| formula | symmetry | functional | maximum local spin moment [Bohr magnetons] |
|---|---|---|---|
| CsLaVO4 | P4/nmm, #129 | PBE+U | 1.000 |
| Fe3NiN | Pm-3m, #221 | DFT (PBEsol) | 2.114 |